First-principles data

With the Bethe-Salpeter equation (on r²SCAN's bands), we obtain for BaPt(CN)4 [P4/mcc] an Eb^BSE (lowest singlet exciton) of 1.245 eV, an energy separation from S1 to the first bright excitonic state of 0.000 meV, an offset above S1 of the lowest singlet exciton that is not optically dark of 0.000 meV, a first bright exciton's total oscillator strength of 1.00 per nm³, a lowest bright exciton oscillator strength for optimally polarised light of 3.0 per nm³ and an energy of the lowest singlet exciton relative to the lowest triplet of 297.3 meV.
Calculations on r-BN [R3m] (temperature: 300, bands: hse06, carriers: holes, doping: 19) with phonons at Γ and the response to a field (r²SCAN+rVV10) yield a static relative permittivity supplied to AMSET of 5.2 and an effective polar optical phonon energy of 135 meV.
Calculations on orthorhombic O₃TlV [Pbcm] (temperature: 300) with Boltzmann equation in PET-MAD, on a structure that the potential relaxed and DFT didn't yield an average phonon linewidth as a percentage of frequency at 300 K from a BTE calculation with a machine learning potential (MLP) of 21.90 %.
With r²SCAN+U, we obtain for YMoO3 [Pnma] a heat of formation of -2.96 eV/atom.